Pb4Te3Se in Pm-3m
functional: rev-vdW-DF2
bulk modulus: 43 GPa

InAlSc2N4 in Pmmm
functional: LDA
bulk modulus: 223 GPa

Zr6CN5 in C2/m
functional: SevenNet-0 (machine-learned potential)
bulk modulus: 242 GPa

AuCuMg2F6 in Fm-3m
functional: PET-MAD-S 1.6 (machine-learned potential)
bulk modulus: 96 GPa

Pt4Ti4Si3Ge in P-43m
functional: MACE-MPA-0 (machine-learned potential)
bulk modulus: 174 GPa

GaAlCoZr6 in P-6
functional: MACE-MPA-0 (machine-learned potential)
bulk modulus: 108 GPa

Zn4S3O in P-43m
functional: PBEsol+D3
bulk modulus: 105 GPa

antifluorite K2Se in Fm-3m
functional: r2SCAN
bulk modulus: 18 GPa

L10 PdAg in P4/mmm
functional: PBE
bulk modulus: 126 GPa

Sn3TiS4Te3Se in Cm
functional: PET-OMat-S (machine-learned potential)
bulk modulus: 18 GPa

Al2InN3 in Cmc21
functional: PBEsol
bulk modulus: 176 GPa

LaYGeI2 in R3m
functional: LDA
bulk modulus: 28 GPa

Ta2ScYO8 in P2
functional: MACE-MPA-0 (machine-learned potential)
bulk modulus: 145 GPa

MoWS2Te2 in Cm
functional: rVV10
bulk modulus: 44 GPa

Ag3NaI4 in P-43m
functional: RPBE
bulk modulus: 17 GPa

Al6SbP2As3 in Cm
functional: MACE-MPA-0 (machine-learned potential)
bulk modulus: 81 GPa